{"formula": "the reaction AlH(CH3)Cl* → Al(CH3)Cl* + H* on Al/Cu-terminated η2-CuAl(001) (axes b < c < a)", "xc": "harmonic transition-state theory on RPBE//rev-vdW-DF2", "log10 of the forward rate constant in s⁻¹ (200 °C)": 5.8, "log10 of the forward rate constant in s⁻¹ (300 °C)": 7.1, "log10 of the forward rate constant in s⁻¹ (400 °C)": 8.0, "log10 of the backward rate constant in s⁻¹ (300 °C, per site at unit coverages)": 8.8, "log10 of the reaction probability per collision from the gas (300 °C)": -0.1}